formula  case  method  remark  result
cubic V3Ge(100)/monoclinic NbSb2(001)  -  r2SCAN+rVV10  -  work of separation (WoS) 3.50 J/m2; closest atomic contact across the interface 2.48 Å; contact potential 0.03 eV
oxygen at an interfacial interstitial position in the Sc3Si5(11-20)/Si(001) contact  1.12·10¹⁴ at./cm²  HSE06  another sort of site lies lower; this method puts another site lower; an idealized interface; the same calculation in r2SCAN failed its lab check  energy of segregation from the silicon interior to the interface -1.45 eV; segregation energy from bulk Sc3Si5 -1.08 eV; partitioning energy (bulk Sc3Si5 minus bulk Si) -0.37 eV; ΔΦ_Bn (doped − undoped) -0.02 eV
rhombohedral CaCN2(01-12)/orthorhombic AlInN2(100) [wurtzite (11-20)]  -  r2SCAN+rVV10  -  work of separation (WoS) 1.02 J/m2; closest atomic contact across the interface 1.97 Å; interfacial dipole energy -2.14 eV
Ge(110)/NbNi3 interface  -  r2SCAN  -  interfacial energy 0.75 J/m2
orthorhombic CaSc2O4(001)/trigonal HfSe2(0001)  -  r2SCAN+rVV10  -  work of separation (WoS) 0.39 J/m2; closest atomic contact across the interface 2.90 Å; interfacial dipole energy -0.12 eV
CoAl(110) on Al-ended LiAlO2(101) (γ-LiAlO2 structure)  -  r2SCAN+rVV10  -  metal–substrate distance 1.58 Å
Fm-3m CeO2(110) on Pnma CaTiO3(001)  -  r2SCAN+rVV10 with HSE06 band edges  -  VBM of the film relative to the substrate 0.96 eV; CBM of the film relative to the substrate 0.51 eV
hexagonal BeO(11-20)/hexagonal WC(10-10)  -  r2SCAN+rVV10  this method missed its lab check  film ε_∞,zz (z along the surface normal) 2.95
cubic In2O3(110)/orthorhombic BaI2(101) interface  -  r2SCAN+rVV10 with HSE06 band edges  -  VBM of the film relative to the substrate -1.30 eV; CBM of the film relative to the substrate -2.59 eV
cubic CrN(100)/tetragonal AlGaAs2(100) [zincblende (110)]  -  r2SCAN+rVV10  -  work of separation (WoS) 0.95 J/m2; closest atomic contact across the interface 2.00 Å; interfacial dipole energy -1.23 eV
tetragonal BiOCl(001)/hexagonal WC(10-10)  -  r2SCAN+rVV10  an idealized interface; this method failed its lab check  static (relaxed-ion) inverse interfacial capacitance 6.9 m²/F; added EOT (electronic + ionic response) 2.4 Å
monoclinic Ba2ZnO3(001)/cubic SrTiO3(100) interface  -  r2SCAN+rVV10 with HSE06 band edges  -  VBM of the film relative to the substrate -0.44 eV; CBM of the film relative to the substrate 0.70 eV
cubic AlP(100)/tetragonal SnO(001) interface  -  r2SCAN+rVV10 with HSE06 band edges  -  VBM of the film relative to the substrate -0.29 eV; CBM of the film relative to the substrate 1.73 eV
R-3m Sb(0001) on R-3c AlF3(0001)  -  r2SCAN+rVV10  this method failed a lab check: work of separation  work of separation (WoS) 0.17 J/m2
P41212 Ti5Si4(100) on P42/mnm TiO2(110)  -  r2SCAN+rVV10  -  closest atomic contact across the interface 1.98 Å; interfacial dipole energy -1.22 eV
Ga in place of Si at the interface of NiSi(100) on Si(111)  1.3×10¹⁴ per cm²  HSE06  the contact is strongly strained; an idealized interface; the same calculation in r2SCAN failed its lab check  energy change on moving the impurity from the main interface site to a substitutional site in the silicon interior 1.18 eV; ΔE (substituting for Si in Si atomic layer 3, relative to the main interface site) 0.45 eV; site energy when replacing a host atom in the second silicon atomic layer, with the main interface site taken as zero 0.00 eV; energy at the Si site in the second atomic layer of NiSi relative to the main interface site -0.05 eV; substitutional impurity energy on the silicon site in the bulk region of NiSi, referenced to the principal interface site 0.36 eV